First-principles data

compound  symmetry  case  functional  remark  result
(010) YAsS surface  Pnma, #62  t_film = 7.5 Å  SCAN+rVV10  -  ionization energy 5.0 eV
GeSnSiC₃  P1, #1  -  DFT-r2SCAN  -  density 5.449 g/cm³; mean distance to the nearest neighbour 1.821 Å; lattice constant a 5.682 Å; lattice constant b 5.698 Å; lattice constant c 5.865 Å; mean distance from Si to its 2 nearest neighbours 1.917 Å
(010) Mo₂C surface  Pnnm, #58  t_film = 10.4 Å  PET-MAD-S 1.6 (machine-learned potential)  -  surface energy 3.0 J/m2
MnAlSi  P4/nmm  (100) surface, 9.5 Å film  DFT-PBEsol  -  mean distance to the nearest neighbour 2.404 Å; distance between the film's outermost nuclei 7.653 Å; shortest distance between two atoms 2.350 Å
CdI2-type SiS₂  -  substitutional iron on the silicon site, substituted fraction x = 1/9  vdW-DF-cx  -  net spin moment of the cell 2 μB; largest spin moment on one atom 1.778 μB
GaCu₂PtSc₄  R3̄m, #166  substitutional tungsten on the scandium site (14-fold site), substituted fraction x = 1/16  DFT-r2SCAN  -  lattice constant a 4.598 Å; lattice constant c 22.78 Å; mean distance from the doped site to its 14 nearest neighbours 2.955 Å; change in volume per atom -1.146 %
ordered Sb₂Se₀.₅Te₂.₅  Cm, #8  substitutional sulfur on the tellurium site (site 3 of 5), substituted fraction x = 1/15  r2SCAN+D3(BJ)  doubtful: it includes the strain energy of another functional's geometry  substitution energy -0.2 eV
CuPN₂  I4̄2d, #122  substitutional fluorine on the nitrogen site, substituted fraction x = 1/16  DFT-r2SCAN  -  lattice constant c 7.819 Å; mean distance from the doped site to its 2 nearest neighbours 1.917 Å; change in volume per atom 3.064 %
Zn₂Cd₃MgO₆  Pm, #6  -  DFT-HSE06  -  calculated widest gap near the Fermi level 1.650 eV; calculated gap between filled and empty levels 1.650 eV
(100) Sr₂OPo surface  P4/nmm, #129  t_film = 9.6 Å  mTASK  doubtful  calculated band gap 3.2 eV
HgCd₅S₃Se₃  Cm, #8  -  DFT-PBEsol  -  hole mass (harmonic mean over directions) 0.128 m_e; energy of mixing from Hg2SSe and Cd2SSe in the R3m structure 4.652 meV/atom
InTiHf₃  Cmcm, #63  -  DFT-PBEsol  -  bulk modulus 112 GPa